DFT results

| Crystal | Case | Functional | Remark | Gibbs energy change under standard-state conditions at 25 °C [kJ mol⁻¹] |
|---|---|---|---|---|
| aqueous conversion of [Hf(CH3O3S)(OH)3(H2O)2] (distorted octahedral, singlet, ligand bound by 1 sulfuryl O) to [Hf(CH3O3S)(OH)3(H2O)3] (capped octahedral, singlet, ligand bound by 1 sulfuryl O) | balanced by liquid water; ligand, in any protonation state: methanesulfonate | r²SCAN-D4/SMD//B3LYP-D4 with no outer waters | not checked against measurements | 21.4 |
| aqueous conversion of [Cu(C3H3NS)(H2O)3]⁺ (distorted tetrahedral, singlet, ligand bound by 1 ring N) to [Cu(C3H3NS)(H2O)2]⁺ (T-shaped, singlet, ligand bound by 1 ring N) | balanced by liquid water; ligand, in any protonation state: thiazole | LC-ωPBE-D3(BJ)/SMD//B3LYP-D4 with no outer waters | not checked against measurements | -10.7 |